| crystal | symmetry | case | method | result |
|---|---|---|---|---|
| trigonal NiS | P-3m1 | S_Ni^{0}, 36-atom cell | GGA-PBE | mean density of states in a window of roughly ±0.4 eV centred on EF 0.744 states/eV per atom |
| rhombohedral TaTe2 | R-3m | two-dimensional crystal, 2 layers | GGA-PBE | vacuum work function 4.4 eV |